Simulation summary

Crystal & Space group & Case & Theory & Remark & Result \\
\hline
Si4O5N2 on Si(001) & - & Si atom (bonded to 4 Si at 2.32 to 2.38 Å; 2.2 Å into the Si from the interface) in a stack & HSE06 hybrid DFT & one small model of the interface & intrinsic-atomic-orbital (IAO) charge of Si (ground state) -0.10 e \\
interstitial H in non-crystalline In-Ga oxide of metal ratio In:Ga = 1:2 & - & mean over sites & DD-PBE0 & a learned potential made the glass; leaves out levels buried in the valence band, so may be too shallow & filled Kohn-Sham level of H relative to the conduction band minimum (charge -1) -3.43 eV \\
amorphous 3:1:2 indium-gallium-zinc oxide & - & O atom (bonded to 2 In and 1 Ga; 3.76 Å from the defect) at interstitial H (charge -1; as a hydroxyl; nearest metals In at 2.6 Å, In at 2.7 Å, In at 3.0 Å, In at 3.0 Å and In at 3.1 Å) & HSE06 on r²SCAN geometries & such values missed their lab check; a learned potential made the glass; the structure isn't a minimum in HSE06; it may ionize in a larger cell; metals trap two of the electrons, and in HSE06 such forms are almost never as stable as charge +1; includes a lasting rearrangement of the glass & quadrupole coupling C_Q of ¹⁷O 3.67 MHz \\
fluorinated (1̄11) face of monoclinic-phase HfO₂ carrying 18.3 fluorine atoms per square nanometer & - & surface Hf atom (bonded to 4 F and O, and to 2 N of the adsorbate; 0.1 Å below the adsorbate-free surface's top heavy atom) beside intact adsorbed SiMe2(NMe2)2, coverage 0.76 per nm² & HSE06 ΔSCF on r²SCAN+rVV10 geometries & its lab check passed, but had no case like this; the surface is metastable, as it has a lower form; a bond of the surface opens; less sure for a transition metal in a compound & core-level Hf 4f7/2 binding-energy shift (relative to the substrate's own line) 1.15 eV \\
gaseous BMeF2 & - & name: difluoro(methyl)borane & ωB97M-V//ωB97X-D3(BJ) & - & C 2p share of the orbital emptied by vertical ionization 48 %; F 2p share of the orbital emptied by vertical ionization 32 %; H 1s share of the orbital emptied by vertical ionization 7 %; B 2s share of the orbital emptied by vertical ionization 5 %; root-mean-square radius of the orbital emptied by vertical ionization 1.5 Å \\
cubic Ta & Im3̄m, no. 229 & Sb_Ta at the unstable stacking fault along the 1/2[11̄1] slip path on (110) & r2SCAN meta-GGA & not checked against measurements & segregation energy (on the site nearest the fault plane, negative if bound) -0.178 eV; change in the fault energy per 1% of sites (estimated for a dilute random solution) 4.0 mJ/m² \\
H2 adsorbed on Ir(111) precovered with 2.5 (EtCp) per nm² & - & 1.61 nm² cell & optB88-vdW//rev-vdW-DF2 & the same calculation in rev-vdW-DF2 missed its lab check on clean surfaces; it may split as it lands; the clean surface's cell may differ in width & change in adsorption energy from the clean surface (positive if weaker) -0.04 eV \\
amorphous InGaZnO4 of low density (5.53 g/cm³) & - & In atom (bonded to 5 O; to 6 O without the defect; 2.52 Å from the defect) at interstitial H (charge -1; as a hydroxyl; nearest metals Zn at 2.4 Å, In at 2.5 Å, In at 2.5 Å, In at 2.6 Å and Ga at 2.9 Å) & r2SCAN meta-GGA & such values missed their lab check, which had only other elements; a learned potential made the glass; it may ionize in a larger cell; metals trap two of the electrons, and in HSE06 such forms are almost never as stable as charge +1 & quadrupole coupling C_Q of ¹¹⁵In 282 MHz; field-gradient asymmetry η 0.72 \\
bare TiN(100) surface & - & reaction Mo(NtBu)2(NMe2)2 → Mo(NtBu)2(NMe2)* + NMe2* (Mo(NtBu)2(NMe2)2 = bis(tert-butylimido)bis(dimethylamido)molybdenum), 1.78 nm² cell & optB88-vdW//r²SCAN+rVV10 & not checked against measurements & reaction energy (from the separated reactants to the adsorbed products) -3.75 eV \\
[Cu(C₇H₃NO₄)(H₂O)₂] in aqueous solution & - & square pyramidal, doublet, ligand bound by 2 carboxyl O and 1 ring N; ligand, in any protonation state: dipicolinate & B3LYP-D4/C-PCM with no outer waters & - & bond length from Cu to the ligand's ring N 1.916 Å; bond length from Cu to the ligand's carboxyl O 2.033 Å; shortest bond length from Cu to water 2.003 Å; longest bond length from Cu to water 2.284 Å \\
gas-phase reaction Ni(dmamp)2 + HF → NiF(dmamp) + Hdmamp & - & dmamp: 1-dimethylamino-2-methyl-2-propoxo & ωB97M-V//PBE0-D3(BJ) & not checked against measurements; the saddle lies below the separated products; a ground state's spin is unsure; spin-contaminated; the reactants first form a complex; the products need a change of spin; the barrier from the reactants' complex may be much higher & activation enthalpy at 298 K (one step, from separated reactants) -32.1 kJ/mol; Gibbs energy of activation at 298 K and 1 bar (one step, from separated reactants) 10 kJ/mol; Gibbs energy of activation at 500 K and 1 bar (one step, from separated reactants) 39 kJ/mol; Gibbs energy of activation at 700 K and 1 bar (one step, from separated reactants) 68 kJ/mol \\
Mo(CH3NCH2)(N(CH3)2)3 adsorbed on Mo(110) precovered with 24.0 B per nm² & - & 1.75 nm² cell & RPBE//rev-vdW-DF2 & the same calculation in rev-vdW-DF2 missed its lab check on clean surfaces; the search may have missed a lower arrangement of the layer & formation energy (against Mo(s), CH4(g), NH3(g) and H2(g)) 9.60 eV; change in adsorption energy from the clean surface (positive if weaker) -0.32 eV \\